DFT results

1. Rb2Sc2PaS6 [C2/m]: r2SCAN+rVV10 hole mass (at 2° from a) 17 m_e, hole mass (along b) 28 m_e
2. Gd3Tl5 [Cmcm]: DFT (r2SCAN) magnetic moment 0.00 μB/atom
3. HfTe3O8 [Ia-3]: DFT (r2SCAN) density 6.25 g/cm³
4. Cs2TlUCl8 [P2/m]: r2SCAN+U sizes of spin moments (with spin-orbit coupling, U) 1.03 μB, net spin moment (with spin-orbit coupling) 0.93 μB per formula unit
5. Hf4GaGe [I422]: DFT (r2SCAN) formation energy -0.61 eV/atom
6. C9H14N3O10S3Tb [P-1]: r2SCAN+rVV10 mean Bader basin volume (N) 14.9 Å³, mean Bader basin volume (H) 3.4 Å³, mean Bader basin volume (Tb) 13.1 Å³, mean Bader basin volume (C) 6.6 Å³, mean Bader basin volume (O) 16.0 Å³, mean Bader basin volume (S) 25.1 Å³
7. LaMg5Ir2 [Immm]: DFT (r2SCAN) absorption of a small sphere in water (400 to 700 nm) 21 μm²/μm³, absorption of a small sphere in water (700 to 1350 nm) 4.7 μm²/μm³
8. Na4Ca2SiP4 [Cc]: hybrid DFT (HSE06) calculated band gap 1.70 eV
9. Ba2CuAgP2 [P-6m2]: r2SCAN+rVV10 interband ε2 (3 eV) 8.7, interband ε2 (5 eV) 6.1
10. ZnMn5Cl12 [C2/m]: r2SCAN+U+rVV10 magnetic moment 0.28 μB/atom
11. BaSrRu2Si2 [P4mm]: r2SCAN+rVV10 interband ε2 (3 eV) 6.8, interband ε2 (5 eV) 5.0
12. Cu3Au3Zn2 [Immm]: DFT (r2SCAN) absorption of a small sphere in water (400 to 700 nm) 26 μm²/μm³, absorption of a small sphere in water (700 to 1350 nm) 1.2 μm²/μm³
13. Ca2Rh2Zn [Immm]: DFT (r2SCAN) colour CIELAB (L*) 75, colour CIELAB (a*) 0.00, colour CIELAB (b*) 4, colour CIELAB (C*) 4
14. Tl2Np2ZrSe6 [C2/m]: r2SCAN+rVV10 electron density of states mass 0.57 m_e, effective density of conduction states at 300 K 1.1e+19 per cm³, distance to the next conduction band of its spin 0.20 eV, distance to the conduction bottom of the other spin 0.25 eV, hole mass 0.64 m_e, hole density of states mass 1.1 m_e
15. FeNi3Pd6 [P2_1/m]: DFT (r2SCAN) magnetic moment 0.80 μB/atom
16. TlCdO(PO4) [C2/c]: hybrid DFT (HSE06) calculated band gap 2.74 eV